First-principles data

| Formula | Space group | System | Functional | V/N [Å³ per atom] |
|---|---|---|---|---|
| BaSr2In4O9 | R32 | - | r2SCAN | 14.9 |
| SrLiBi | P63/mmc | - | optB88-vdW | 29.5 |
| Ti5Ru | P4/mmm | - | OFR2 | 16.1 |
| Ti4C5 | I4/m, no. 87 | - | HSE06 | 11.0 |
| DyIrSi3 | I4mm, no. 107 | - | PBEsol | 16.8 |
| GaAl2As3 | P3m1 | +1% biaxial strain in the (10-10) plane | GFN1-xTB (tight binding) | 22.7 |
| BaSr2O3 | Cmcm, no. 63 | - | r2SCAN | 18.1 |
| Zr2P | P4/nmm, no. 129 | - | PBEsol | 18.0 |
| SrPd2GaP | I4mm | - | PET-OMAD-S (machine-learned potential) | 18.4 |
| GeHfN2O | Cm, no. 8 | - | PET-MAD-S 1.6+D3(BJ) (machine-learned potential) | 17.3 |
| GaPSe4 | P-42c, no. 112 | at 1.5 GPa | r2SCAN+D3(BJ) | 25.7 |
| ScTiCu | P4/nmm | - | r2SCAN | 17.4 |